DFT results

r2SCAN run on B2 NdCd (remark: 4f moments left out) finished: logarithmic volume derivative of the magnetic moment = 0.41, modulus of hydrostatic compression = 52.1 GPa
r2SCAN+U run on CoRuAsO6 (P-31c, #163) finished: hydrostatic pressure coefficient of the energy gap = -15.9 meV/GPa, calculated change in band gap per unit volumetric strain = 2.29 eV, calculated direct band gap deformation potential ∂Eg,dir/∂ln V = 2.39 eV, logarithmic volume derivative of the magnetic moment = 0.27, modulus of hydrostatic compression = 145 GPa
r2SCAN run on K2Cu2GeS4 (P2/c, #13) finished: 46 component of the elastic stiffness tensor in Voigt notation = -2.7 GPa
r2SCAN run on Hf2Pd3CuAl2 (P3m1, #156) finished: mean atomic volume = 16.4 Å³/atom
r2SCAN run on CeIrH3 (Cmcm, #63) finished: bare Drude plasma energy = 3.61 eV, unscreened plasma energy (minimum over polarisation directions) = 0.84 eV, energy of the lowest plasmon mode = 15.10 eV, solar absorptance of an opaque sample = 54 %, T_lum (film thickness 10 nm) = 41 %, hyperbolic spectral bandwidth Δ(ħω) = 1.73 eV
HSE06 run on C5H9BCl3CuNO3 (Cc, #9) finished: maximum absolute local magnetic moment on Cu (atomic-sphere integration) = 0.70 μ_B
r2SCAN+U run on BiCrWO6 (P42nm) finished: EFG tensor eigenvalue Vzz for Bi = -13.0 ×10²¹ V/m², EFG asymmetry (Bi) = 0.76, size of the Bi NMR quadrupolar coupling CQ = 132 MHz, highest NQR transition frequency for Bi = 21.0 MHz, EFG tensor eigenvalue Vzz for Cr = -1.65 ×10²¹ V/m², EFG asymmetry (Cr) = 0.46
r2SCAN run on Ba2Zn7Ga (P-4m2, #115) finished: mean atomic volume = 22.0 Å³/atom
r2SCAN run on Ti2PdCu2Zn2 (R-3m, #166) finished: EFG tensor eigenvalue Vzz for Ti = -0.74 ×10²¹ V/m², EFG asymmetry (Ti) = 0.04, size of the Ti NMR quadrupolar coupling CQ = 4.40 MHz, highest NQR transition frequency for Ti = 0.943 MHz, EFG tensor eigenvalue Vzz for Pd = 0.69 ×10²¹ V/m², EFG asymmetry (Pd) = 0.47
r2SCAN+rVV10 run on Be(H2PO2)2 (P4_12_12, #92) finished: bulk modulus divided by modulus of rigidity = 2.43, longitudinal sound velocity = 4.34 km s⁻¹, transverse sound velocity = 2.24 km s⁻¹, average speed of sound = 2.51 km s⁻¹, Debye temperature θD = 338 K, κph,min = 1.0 W/mK
HSE06 run on In2VBr6 (R3, #146) finished: calculated smallest direct gap = 2.68 eV
r2SCAN+U run on RbKPuO4 (Cmcm, #63) finished: local magnetic moment on Pu = 1.86 μ_B
r2SCAN+rVV10 run on Al2TeSeCl2 (Cm) finished: distance to the convex hull = 34 meV/atom, E_coh = 3.77 eV per atom, crystal density = 3.21 g/cc, ΔEf with SOC = -1.215 eV per atom
HSE06 run on PbPa2Se6 (P-31m, #162) finished: calculated band gap = 1.41 eV
r2SCAN run on Cr6GaAs (R-3, #148) finished: minimum Cr–Cr interatomic distance = 2.44 Å, minimum chromium–arsenic bond distance d_min = 2.63 Å, minimum chromium–gallium bond distance d_min = 2.63 Å
r2SCAN run on La3PdSn3Ge2 (P-62m) finished: number of 5s electrons per tin atom in filled states = 1.4, occupied Sn 5s band center relative to the Fermi level = -7.34 eV, number of 5p electrons per tin atom in filled states = 2.5, occupied Sn 5p band center relative to the Fermi level = -2.98 eV, number of 4s electrons per germanium atom in filled states = 1.4, occupied Ge 4s band center relative to the Fermi level = -8.33 eV